[MS1] Pd6TaSc in P4/mmm, tetragonal: D(E) averaged from about 0.4 eV below to about 0.4 eV above E_F = 0.429 states/eV per atom
[r²SCAN+SOC] Ga2Al2N3P in R3m, (11-20) surface, 8.2 Å film: EA = 3.71 eV
[DFT (PBEsol)] vacancy-ordered double perovskite SnCs2Br6: volume = 35.1 A^3/atom
[r²SCAN+rVV10+SOC] In3Pd2Y3 in P31m, trigonal: D(E) averaged from about 0.4 eV below to about 0.4 eV above E_F = 0.544 states/eV per atom
[hybrid DFT (HSE06)] InSiTe3 in P-31m, trigonal, Rh(Si), site fraction 1/6: computed gap between the highest occupied and lowest unoccupied levels = 0.000 eV
[DFT (r2SCAN)] AlPt3 in P4/mbm, tetragonal, Au(Pt) (site 2 of 3), site fraction 1/24: substitutional energy = 0.56 eV
[MGGAC] RuRh5Al6 in Immm: D(E) averaged from about 0.4 eV below to about 0.4 eV above E_F = 0.170 states/eV per atom
[hybrid DFT (HSE06)] BaSrLa2Cu2S6 in Amm2: median optical transition energy = 6.867 eV
[rev-vdW-DF2] CuP2BiSe6 in R-3, rhombohedral, two-dimensional crystal, 1-layer (remark: doubtful): ionization potential = 5.98 eV
[OFR2] Ti4N3 in Cmmm, orthorhombic, neutral V(Ti) (4-fold site), supercell of 28 atoms: D(E) averaged from about 0.4 eV below to about 0.4 eV above E_F = 0.420 states/eV per atom
[DFT (r2SCAN)] GaMn2Cr in P4/mmm, tetragonal (remark: doubtful): D(E) averaged from about 0.2 eV below to about 0.2 eV above E_F = 0.536 states/eV per atom, average Fermi velocity = 3.777 10⁵ m/s, spin polarization near the Fermi level = -19.83 %, largest atomic spin magnetic moment = 3.810 μB
[DFT (r2SCAN)] TlK in Cmce, orthorhombic, neutral V(K) (next to 4 K and 6 Tl), supercell of 24 atoms: average outward breathing displacement of the defect's nearest neighbours = -0.128 angstrom, displacement d_max of the most displaced host atom = 0.562 angstrom
[hybrid DFT (HSE06)] La3Rh9B2Ge in P-3m1: formation energy per atom = -0.86 eV/atom
[DFT-LDA] CdSn2O2Br2 in C2/m: electron band mass = 0.43 m0
[MS-B86bl] MoW2TaAs6 in Cm, monoclinic: D(E) averaged from about 0.4 eV below to about 0.4 eV above E_F = 0.409 states/eV per atom
[DD-PBE0] AsS2 in P21, monoclinic, Ga(As) (site 3 of 4), site fraction 1/8: computed width of the largest electronic gap close to E_F = 2.221 eV, computed gap between the highest occupied and lowest unoccupied levels = 2.221 eV